compound, case, method, remark, result
a-InGaZnO4 (cooling rate 270 K/ps), "In atom (bonded to 6 O at 2.09 to 2.38 Å), defect-free, quenched sample 6", LAK on r2SCAN geometries, "such values missed their lab check, which had only other elements; a learned potential made the glass", ¹¹⁵In C_Q 187 MHz
α-cristobalite SiO2(101) with 4.9 Q³ silanols per nm², "reaction O-H* + MoCl5 → O-MoCl4* + HCl, 1.63 nm² cell", rev-vdW-DF2//r2SCAN+rVV10, r2SCAN+rVV10 missed its lab check on barriers; a higher saddle may lie on the way; includes a surface proton's move, transition-state energy relative to the adsorbed state 0.04 eV
amorphous HfO2 with 6.7 OH per nm², "reaction SiMe3(NMe2) → SiMe3* + NMe2* (with further changes of bonds; SiMe3(NMe2) = (dimethylamino)trimethylsilane), 1.19 nm² cell", r2SCAN+rVV10, this method missed its lab check on barriers; one patch of a glass that a learned potential made, transition-state energy relative to the adsorbed state 1.43 eV; ETS relative to the separated reactants 0.26 eV
(111) surface of iridium with 25% of its fcc hollows occupied by oxygen in a 2×2 superstructure, surface Ir atom (bonded to 12 Ir; 3.4 Å below the surface's top heavy atom; one of 16 alike), RPBE ΔSCF on r2SCAN+rVV10 geometries, -, "Ir 4f7/2 BE (vs. EF, one-point calibration to experiment) 60.88 eV; XPS chemical shift of Ir 4f7/2 from the substrate component 0.07 eV"
Ru(C2H5)(ad) + H(ad) → Ru(ad) + C2H6(ad) on Ru(10-15), -, harmonic transition-state theory on optB88-vdW//rev-vdW-DF2, the same calculation in rev-vdW-DF2 missed its lab check on barriers, base-10 logarithm of the per-site forward rate constant in s⁻¹ at 200 °C and unit coverages 1.3; base-10 logarithm of the per-site forward rate constant in s⁻¹ at 300 °C and unit coverages 3.5; base-10 logarithm of the per-site forward rate constant in s⁻¹ at 400 °C and unit coverages 5.0; log10 of the reverse reaction rate per site in s⁻¹ at unit coverages and 300 °C 6.5
m-ZrO2, "Hg replacing Zr, net spin 0 μB at charge +2 and 1 μB at charge +1", HSE06, such values missed their lab check, "E_rel (q = +2, from the q = +1 geometry) 0.95 eV; S (q = +2, from the q = +1 geometry) 26; accepting-mode phonon energy ħΩ for charge state +2, along the +2/+1 configuration coordinate 30 meV; E_rel (q = +1, from the q = +2 geometry) 1.14 eV; S (q = +1, from the q = +2 geometry) 35; accepting-mode phonon energy ħΩ for charge state +1, along the +2/+1 configuration coordinate 27 meV"
AlN, "C replacing N, in its lowest form at each charge", r2SCAN, not checked against measurements, "lowest principal elastic dipole moment at charge +1 and EF = Ev (positive sign: defect expands the lattice) 0.8 eV; middle eigenvalue of the elastic dipole tensor, charge state +1, EF at the valence band maximum (positive for lattice expansion) 7.2 eV; P_max(q = +1, EF = E_VBM), largest eigenvalue of the elastic dipole tensor (positive = expansion) 9.4 eV"
bare Mo(110), "reaction MoO2Cl2 → MoO2Cl* + Cl* at a full inhibitor layer of pivalic acid (bound by tBuCOOH → C5H9O* + O* + ½ H2; 2.6 per nm²), 1.54 nm² cell, gas at 10 Pa", transition-state theory on rev-vdW-DF2//r2SCAN+rVV10, "not checked against measurements; from a constrained structure, not a true saddle; the product can fall back, so it assumes a further step that takes 1 s; the top may be a constrained point on the way into the layer; with estimated vibrations", "base-10 logarithm of the per-site net rate in s⁻¹ at 250 °C, assuming no competing reactions -5.5; base-10 logarithm of the per-site net rate in s⁻¹ at 400 °C, assuming no competing reactions -7.5; base-10 logarithm of the per-site net rate in s⁻¹ at 550 °C, assuming no competing reactions -8.7"
CH3C(O)CHCCH2 adsorbed on Sc/Si-terminated ScSi(010) (axes c < a < b), -, r2SCAN+rVV10//rev-vdW-DF2, the same calculation in rev-vdW-DF2 missed its lab check on binding energies; the program warned about an electronic state, free energy of adsorption with harmonic vibrational contributions at 200 °C and 10 Pa -2.47 eV; free energy of adsorption with harmonic vibrational contributions at 300 °C and 10 Pa -2.16 eV; free energy of adsorption with harmonic vibrational contributions at 400 °C and 10 Pa -1.86 eV